## tetragonal MgZn₄O₅ [No. 139], (100) biaxial strain, ε = +0.75%
r2SCAN meta-GGA results
volume: 9.8 Å³/atom

## RbTl2NbSe4 [I-42m], at 1 GPa
r²SCANh results
volume: 31.4 Å³/atom